Calculated properties

Task: estimate the SCAN result for Hf$_{5}$Sb$_{4}$ (space group I4/m, no. 87).
Answer: theoretical band-gap energy 0.0 eV